DFT results

[BLYP] BaInGe in P3m1: electronic density of states near the Fermi level (within about 0.2 eV) = 0.458 states/eV per atom, avg. Fermi velocity v_F = 5.456 10⁵ m/s